Simulation summary

crystal & system & method & remark & isotropic part of the ⁸⁹Y hyperfine tensor [MHz] & ⁸⁹Y dipolar hyperfine coupling constant T (A∥ = A$_{iso}$ + 2T) [MHz] \\
\hline
bixbyite Y$_{2}$O$_{3}$ & oxygen divacancy (Vac$_{O}$–Vac$_{O}$), charge -1, spin 1/2, about C2 symmetry, nucleus: Y with 4 O at 2.31 to 2.34 Å, with the most spin & PBEsol on HSE06 geometries & hardly checked against measurements for such a metal; the orbital term is left out, and may be large; the isotropic part lacks core polarization & -13.1 & -4.27 \\